{"compound": "Al35CuAs36", "space_group": "P-3m1", "method": "r2SCAN", "formation energy from the elements [eV atom⁻¹]": -0.3}
{"compound": "Sn4Mg7La3(20-1)", "space_group": "C2/m", "method": "r²SCAN+rVV10", "surface energy σ [J/m²]": 1.0}
{"compound": "GdNaI4", "space_group": "P2/c", "method": "r2SCAN", "calculated density [g/cm^3]": 4.54, "energy relative to competing phases [meV atom⁻¹]": 29, "E_coh [eV atom⁻¹]": 3.24}
{"compound": "GeTe2", "space_group": "P-3m1", "method": "vdW-DF3-opt2", "calculated density [g/cm^3]": 6.56, "energy relative to competing phases [meV atom⁻¹]": 79, "N(EF) [per eV per atom]": 0.59}
{"compound": "ordered Sb2Se2.625S0.375", "space_group": "P-1", "system": "interstitial yttrium atom (Y_i)", "method": "a hydrogen-like model (on r²SCAN+rVV10's band mass)", "remark": "a hydrogen-like estimate", "DD-RSH-CAM donor transition level below the conduction band minimum [eV]": 0.00, "min(ET − EV, EC − ET) for the deepest defect level in DD-RSH-CAM [eV]": 0.02}
{"compound": "SnCoFe2", "space_group": "F-43m", "system": "interstitial carbon atom (C_i)", "method": "r2SCAN", "interstitial carbon binding energy [eV]": -1.89, "partial atomic volume of a single added C atom [Å^3]": 6.6, "change in total magnetic moment of the cell on adding one C atom [μ_B]": -1.1}
{"compound": "PbAg2GeS4(120)", "space_group": "Ama2", "method": "r2SCAN", "remark": "perhaps lowered by a distortion", "surface energy σ [J/m²]": 0.3}
{"compound": "Nb2Tc", "space_group": "I4/mmm", "method": "r2SCAN", "calculated density [g/cm^3]": 9.41, "energy relative to competing phases [meV atom⁻¹]": -11, "E_coh [eV atom⁻¹]": 6.69, "N(EF) [per eV per atom]": 0.41}